Simulation summary

Crystal  System  Functional  ²⁷Al CQ [MHz]  Voronoi spin population of the atom [electrons]
wurtzite aluminium nitride  Sc on the Al site neighboring a N monovacancy (ScAl–VN), charge +2, spin 1/2, about Cs symmetry, nucleus: Al with 4 N at 1.86 to 1.91 Å, 6.17 Å from the atom with the most spin, mean of 2 alike  DD-PBE0 on HSE06 geometries  -3.54  0.003